DFT results

Within r2SCAN, In₂SiSTe₂ [P3m1, trigonal] (remark: without LO-TO splitting) is found to have a top optical phonon of 276 cm⁻¹.

La₂PtPd [Fm3̄m, cubic] was studied in r2SCAN, where its volume equals 24.5 Å³ per atom.

Within v2-sregTM, MgHgS2 [P3m1] is found to have a mean electron mass of 0.14 electron masses.

Na₃Li₃TePo₂ [Imm2, orthorhombic] was studied in optB86b-vdW, where its hole mass (harmonic mean over directions) equals 0.476 m_e.